{"formula": "LaCrIrO6", "sg": "P312", "xc": "r²SCAN+U", "maximum local moment m_max [Bohr magnetons]": 2.22, "μ0M [T]": 0.00, "E(lowest non-FM order) − E(FM) [meV per magnetic atom]": -206}
{"formula": "CuCoO2", "sg": "C2/m", "xc": "r²SCAN+U", "maximum local moment m_max [Bohr magnetons]": 2.55, "E(lowest non-FM order) − E(FM) [meV per magnetic atom]": -3}
{"formula": "TiFe2P2", "sg": "P-3m1", "xc": "r2SCAN", "maximum local moment m_max [Bohr magnetons]": 1.80, "μ0M [T]": 0.00, "magnitude of the spin polarization at the Fermi level [%]": 0.0, "E(lowest non-FM order) − E(FM) [meV per magnetic atom]": -32}
{"formula": "MnFe2Co", "sg": "F-43m", "xc": "PBE", "maximum local moment m_max [Bohr magnetons]": 2.56, "μ0M [T]": 2.05, "magnitude of the spin polarization at the Fermi level [%]": 74, "E(lowest non-FM order) − E(FM) [meV per magnetic atom]": 91}
{"formula": "Ag3F8", "sg": "P-1", "xc": "r2SCAN", "remark": "the magnetic order is undecided", "maximum local moment m_max [Bohr magnetons]": 0.54, "μ0M [T]": 0.07, "E(lowest non-FM order) − E(FM) [meV per magnetic atom]": 0.2}
{"formula": "Ni3O4", "sg": "Cmmm", "xc": "r²SCANh", "maximum local moment m_max [Bohr magnetons]": 1.66, "μ0M [T]": 0.00, "E(lowest non-FM order) − E(FM) [meV per magnetic atom]": -113}
{"formula": "Mg3Mn2ZnP4", "sg": "P3m1", "xc": "r²SCAN+rVV10", "maximum local moment m_max [Bohr magnetons]": 3.80, "μ0M [T]": 0.00, "E(lowest non-FM order) − E(FM) [meV per magnetic atom]": -411.1}
{"formula": "Rb2CuFeCl6", "sg": "R-3m", "xc": "r²SCAN+rVV10", "maximum local moment m_max [Bohr magnetons]": 3.88, "μ0M [T]": 0.00, "E(lowest non-FM order) − E(FM) [meV per magnetic atom]": -21}